DFT results

crystal; symmetry; system; functional; remark; result
uncoated RuO2(110) substrate; -; ordered monolayer of the carboxylic acid C7H6O2 (R-COOH → RCOO* + H*, R = phenyl, H* on a surface anion), packing density 3.4 molecules/nm², 2 per supercell; BEEF-vdW on rev-vdW-DF2 geometries; "this kind of calculation missed its lab check; r2SCAN+rVV10's magnetism here may be an artefact; such changes were mostly too negative; without spin, though the layer may be magnetic"; change in work function after coating (Δφ) -0.98 eV
aluminum nitride; P63mc; ordered alloy with B on 1 of 4 Al sites, wurtzite structure, neutral Al3BN4 cell of symmetry Cm, B fills whole (0001) planes, in tension along [0001], other stresses relaxed; r2SCAN; "the cell distorts with no load, and only one orientation of that was followed; B has broken a bond, so the cell is no longer wurtzite"; "elastic strain energy per atom under a tensile strain of 1% 1.3 meV per atom; elastic strain energy per atom under a tensile strain of 2.5% 8.1 meV per atom; elastic strain energy per atom under a tensile strain of 5% 32.6 meV per atom; elastic strain energy per atom under a tensile strain of 7.5% 72.7 meV per atom; elastic strain energy per atom under a tensile strain of 10% 126.7 meV per atom; elastic strain energy per atom under a tensile strain of 12.5% 192.1 meV per atom"